Within r²SCAN, Be3N3Ta (#194) is found to have a ρ of 7.48 g/cc, an E_compound − E_competing phases of 36 meV per atom and a cohesive energy E_c of 6.04 eV/atom.
Within r²SCAN, Tl2GeO3 (P63/m) is found to have a ρ of 6.78 g/cc, an E_compound − E_competing phases of 58 meV per atom and a cohesive energy E_c of 4.04 eV/atom.
RbF (P63/mmc) was studied in r2SCAN+rVV10, where its ρ equals 4.00 g/cc, its E_compound − E_competing phases equals 10 meV per atom and its cohesive energy E_c equals 3.77 eV/atom. Measurements on RbF (Fm-3m) find a cohesive energy of 710 kJ/mol (atomization energy of the solid, per formula unit). Measurements on RbF (rock salt, Fm-3m) find a density of 3.843 g/cm³ (polycrystal).
Br19NiZr19 (#148) was studied in r2SCAN+rVV10, where its ρ equals 5.75 g/cc, its E_compound − E_competing phases equals 87 meV per atom, its cohesive energy E_c equals 4.84 eV/atom and its electronic DOS g(E_F) equals 0.16 per eV per atom.
Hf2N10Zr7 (#166) was studied in r²SCAN, where its ρ equals 8.11 g/cc, its E_compound − E_competing phases equals 131 meV per atom, its cohesive energy E_c equals 7.07 eV/atom and its electronic DOS g(E_F) equals 0.21 per eV per atom.
Within PBEsol, C10O2Zr11 (#164) is found to have a ρ of 6.65 g/cc, an E_compound − E_competing phases of 46 meV per atom and an electronic DOS g(E_F) of 0.11 per eV per atom.
Within r2SCAN+rVV10, Cd2(NH3)F4 (R-3m) is found to have a ρ of 4.84 g/cc, an E_compound − E_competing phases of 65 meV per atom and a cohesive energy E_c of 3.42 eV/atom.
Within r²SCAN, S4Ta6Tl (#14) is found to have a ρ of 10.19 g/cc, an E_compound − E_competing phases of 38 meV per atom, a cohesive energy E_c of 6.37 eV/atom and an electronic DOS g(E_F) of 0.38 per eV per atom.
Within r²SCAN, K2Zn3O4 (C2/c) is found to have a ρ of 4.31 g/cc, an E_compound − E_competing phases of -17 meV per atom and a cohesive energy E_c of 3.53 eV/atom.
Within r²SCAN, Ca2MnN2 (#12) is found to have a ρ of 3.48 g/cc, an E_compound − E_competing phases of 25 meV per atom and a cohesive energy E_c of 4.34 eV/atom.
Within r²SCAN, Al6CaPd (#123) is found to have a ρ of 3.32 g/cc, an E_compound − E_competing phases of 18 meV per atom, a cohesive energy E_c of 3.88 eV/atom and an electronic DOS g(E_F) of 0.28 per eV per atom.
Within HSE06, Na8Bi7SbO24 (R3) is found to have a ρ of 6.29 g/cc and an E_compound − E_competing phases of 3 meV per atom.
CsIr3La3Si10 (#38) was studied in r²SCAN, where its ρ equals 6.79 g/cc, its E_compound − E_competing phases equals 45 meV per atom, its cohesive energy E_c equals 5.50 eV/atom and its electronic DOS g(E_F) equals 0.32 per eV per atom.
Within r²SCAN, Bi24HfPb3S4Se12Te12 (#8) is found to have a ρ of 7.65 g/cc, an E_compound − E_competing phases of 53 meV per atom, a cohesive energy E_c of 2.85 eV/atom and an electronic DOS g(E_F) of 0.20 per eV per atom.
Within r²SCAN, delafossite silver gallium oxide (#166) is found to have a ρ of 7.27 g/cc, an E_compound − E_competing phases of -63 meV per atom and a cohesive energy E_c of 4.27 eV/atom.
Within r²SCAN, In7Ga8Al16IrO48 (P1) is found to have a ρ of 5.09 g/cc, an E_compound − E_competing phases of 87 meV per atom and a cohesive energy E_c of 5.53 eV/atom.
Within r²SCAN, MnFeCo2 (Fm-3m) is found to have a ρ of 8.27 g/cc, an E_compound − E_competing phases of 19 meV per atom, a cohesive energy E_c of 4.52 eV/atom and an electronic DOS g(E_F) of 0.38 per eV per atom.
Se4N4 (C2/c) was studied in r2SCAN+rVV10, where its ρ equals 4.26 g/cc, its E_compound − E_competing phases equals 832 meV per atom and its cohesive energy E_c equals 2.94 eV/atom. As measured, it has a density of 4.2 g/cm³ (monoclinic).
TlYW2O8 (I-4) was studied in r²SCAN, where its ρ equals 7.62 g/cc, its E_compound − E_competing phases equals 111 meV per atom and its cohesive energy E_c equals 6.20 eV/atom.
Within r²SCAN, KTaN2 (I-42d) is found to have a ρ of 5.61 g/cc, an E_compound − E_competing phases of 7 meV per atom and a cohesive energy E_c of 5.71 eV/atom.
Within r²SCAN, chalcopyrite ZnSiAs2 (I-42d) is found to have a ρ of 4.71 g/cc, an E_compound − E_competing phases of -106 meV per atom and a cohesive energy E_c of 3.25 eV/atom. Experiment gives it a density of 4.7 g/cm³ (chalcopyrite).
Hf8N12ScTi (#2) was studied in r²SCAN, where its ρ equals 10.34 g/cc, its E_compound − E_competing phases equals 20 meV per atom, its cohesive energy E_c equals 7.23 eV/atom and its electronic DOS g(E_F) equals 0.18 per eV per atom.
Within r2SCAN+rVV10, O9Si4Tl2 (#176) is found to have a ρ of 5.97 g/cc, an E_compound − E_competing phases of 18 meV per atom and a cohesive energy E_c of 5.91 eV/atom.
Within r²SCAN, BSc6Sn2 (#225) is found to have a ρ of 4.47 g/cc, an E_compound − E_competing phases of 15 meV per atom, a cohesive energy E_c of 4.69 eV/atom and an electronic DOS g(E_F) of 0.61 per eV per atom.
La2LuZr4S10 (Cmcm) was studied in r²SCAN, where its ρ equals 5.23 g/cc, its E_compound − E_competing phases equals 83 meV per atom, its cohesive energy E_c equals 5.85 eV/atom and its electronic DOS g(E_F) equals 0.39 per eV per atom.
Within r²SCAN, Co3Pd2Ru (#160) is found to have a ρ of 10.58 g/cc, an E_compound − E_competing phases of 108 meV per atom, a cohesive energy E_c of 4.68 eV/atom and an electronic DOS g(E_F) of 0.83 per eV per atom.
AlCu (#198) was studied in r²SCAN, where its ρ equals 5.65 g/cc, its E_compound − E_competing phases equals 72 meV per atom, its cohesive energy E_c equals 3.91 eV/atom and its electronic DOS g(E_F) equals 0.24 per eV per atom. As measured, AlCu (body-centered orthorhombic) has a density of 5.13 g/cm³.
B12Ti7Tl2 (#187) was studied in r²SCAN, where its ρ equals 6.67 g/cc, its E_compound − E_competing phases equals 47 meV per atom, its cohesive energy E_c equals 6.22 eV/atom and its electronic DOS g(E_F) equals 0.28 per eV per atom.
F16KMoO16P8Tl6 (#12) was studied in r2SCAN+rVV10, where its ρ equals 4.69 g/cc, its E_compound − E_competing phases equals 143 meV per atom and its cohesive energy E_c equals 4.53 eV/atom.
Within r²SCAN, As4C6MgNb8 (#10) is found to have a ρ of 6.88 g/cc and an electronic DOS g(E_F) of 0.461 per eV per atom.
Within r2SCAN+rVV10, InAlO2 (R-3m) is found to have a ρ of 6.21 g/cc, an E_compound − E_competing phases of 60 meV per atom, a cohesive energy E_c of 5.47 eV/atom and an electronic DOS g(E_F) of 0.00 per eV per atom.
Within r²SCAN, MgZrAs2 (P-3m1) is found to have a ρ of 5.28 g/cc, a cohesive energy E_c of 4.29 eV/atom and an electronic DOS g(E_F) of 0.218 per eV per atom.